First-principles data

formula	theory	remark	result
amorphous Ge25Se48Te27	r2SCAN with HSE06's shift	a learned potential made the glass; this method failed a lab check: Tauc gap, between like materials	theoretical E_Tauc 1.22 eV
amorphous S-Ge-Te-Se (30 at.% Ge, 20 at.% Te and 5 at.% Se, balance S)	r2SCAN with HSE06's shift	a learned potential made the glass; this method failed a lab check: Tauc gap, between like materials	theoretical E_Tauc 1.28 eV
amorphous Pb-Ba-Te-O (cation ratio Pb:Ba:Te = 50:40:10)	r2SCAN with HSE06's shift	a learned potential made the glass	theoretical E_Tauc 2.70 eV; refractive index (633 nm) 2.193
amorphous Si50Al25Y25 oxynitride with 35% N	r2SCAN with HSE06's shift	a learned potential made the glass	theoretical E_Tauc 4.91 eV; refractive index (633 nm) 1.858
amorphous Zr-Ti-Bi-O (cation ratio Zr:Ti:Bi = 50:33:17)	r2SCAN with HSE06's shift	a learned potential made the glass	theoretical E_Tauc 4.02 eV; refractive index (633 nm) 2.303
amorphous Si₃₃.₉O₆₂.₈N₃.₃	r2SCAN with HSE06's shift	a learned potential made the glass	theoretical E_Tauc 7.10 eV; refractive index (633 nm) 1.503
amorphous Hf-Lu-O (cation ratio Hf:Lu = 58:42)	r2SCAN with HSE06's shift	a learned potential made the glass	theoretical E_Tauc 5.45 eV; refractive index (633 nm) 2.056
amorphous Bi-Pb-Ba-O (cation ratio Bi:Pb:Ba = 44:36:20)	r2SCAN with HSE06's shift	a learned potential made the glass	theoretical E_Tauc 2.96 eV; refractive index (633 nm) 2.192
amorphous La-Ti-O (cation ratio La:Ti = 63:37)	r2SCAN with HSE06's shift	a learned potential made the glass	theoretical E_Tauc 4.73 eV; refractive index (633 nm) 2.107
amorphous Ta50Bi40Ti10 oxide	r2SCAN with HSE06's shift	a learned potential made the glass	theoretical E_Tauc 3.98 eV; refractive index (633 nm) 2.282
amorphous Si64Al36 oxynitride with 35% N	r2SCAN with HSE06's shift	a learned potential made the glass	theoretical E_Tauc 5.36 eV; refractive index (633 nm) 1.747
amorphous Se-Ge-Te (40 at.% Ge and 5 at.% Te, balance Se)	r2SCAN with HSE06's shift	a learned potential made the glass; this method failed a lab check: Tauc gap, between like materials	theoretical E_Tauc 1.33 eV
amorphous Hf-Ti-La-O (cation ratio Hf:Ti:La = 72:18:10)	r2SCAN with HSE06's shift	a learned potential made the glass	theoretical E_Tauc 4.51 eV; refractive index (633 nm) 2.126
amorphous Si₂₅.₄Ca₇.₅B₄.₅O₅₇.₆N₅	r2SCAN with HSE06's shift	a learned potential made the glass	theoretical E_Tauc 6.32 eV; refractive index (633 nm) 1.574
amorphous Al51Si49 oxide	r2SCAN with HSE06's shift	a learned potential made the glass	theoretical E_Tauc 6.33 eV; refractive index (633 nm) 1.570
amorphous Hf76Si17Al7 oxide	r2SCAN with HSE06's shift	a learned potential made the glass	theoretical E_Tauc 5.62 eV; refractive index (633 nm) 1.964
amorphous Al-Si-Ti-O (cation ratio Al:Si:Ti = 63:32:5)	r2SCAN with HSE06's shift	a learned potential made the glass	theoretical E_Tauc 4.16 eV; refractive index (633 nm) 1.631
amorphous Ta-Bi-Pb-O (cation ratio Ta:Bi:Pb = 50:30:20)	r2SCAN with HSE06's shift	a learned potential made the glass	theoretical E_Tauc 3.71 eV; refractive index (633 nm) 2.198
amorphous Si22Sb12Se39Te27	r2SCAN with HSE06's shift	a learned potential made the glass; this method failed a lab check: Tauc gap, between like materials	theoretical E_Tauc 1.36 eV
amorphous Ta-Ge-O (cation ratio Ta:Ge = 95:5)	r2SCAN with HSE06's shift	a learned potential made the glass	theoretical E_Tauc 4.63 eV; refractive index (633 nm) 2.067
amorphous Ge-Te-Se (36 at.% Te and 24 at.% Se, balance Ge)	r2SCAN with HSE06's shift	a learned potential made the glass; this method failed a lab check: Tauc gap, between like materials	theoretical E_Tauc 0.534 eV
amorphous Zn-Ge-W-O (cation ratio Zn:Ge:W = 53:30:17)	r2SCAN with HSE06's shift	a learned potential made the glass	theoretical E_Tauc 3.91 eV; refractive index (633 nm) 1.907
amorphous Mg-Si-B-Al-O (cation ratio Mg:Si:B:Al = 38:31:19:12)	r2SCAN with HSE06's shift	a learned potential made the glass	theoretical E_Tauc 6.06 eV; refractive index (633 nm) 1.581
amorphous Ge₅As₂Te₃	r2SCAN with HSE06's shift	a learned potential made the glass; this method failed a lab check: Tauc gap, between like materials	theoretical E_Tauc 0.341 eV